DFT results

With evGW0@PBEsol, we obtain for Sr3SSe2 in Immm a calculated band gap of 3.7 eV. Calculations on Al4N3P in P3m1 (at 12 GPa) with LDA yield an electronic DOS in a window of about ±0.2 eV centered on the Fermi energy of 0.124 states/eV per atom.